When adsorbed Al(N(CH3)2)2Cp on the aluminum-terminated (100) face of NiAl is calculated with rev-vdW-DF2 (remark: an adsorbate's ring lies on the surface, and has nearly left its metal), the shortest bond from adsorbate Al to surface Al is 2.74 Å, the nearest-neighbour Al_ads–Ni_surf distance is 2.75 Å, the nearest-neighbour N_ads–Al_surf distance is 2.02 Å, the nearest-neighbour C_ads–Al_surf distance is 2.03 Å, the adsorbate Al–N bond length is 1.98 Å and the r_max(C–N), adsorbate-internal bonds is 1.49 Å.